Calculated properties

crystal & symmetry & case & method & remark & ionization potential [eV] \\
\hline
La2 Ni2 O5(101) & P42/m & t_film = 8.3 Å & PBEsol & doubtful: the cell isn't fully relaxed & 4.21 \\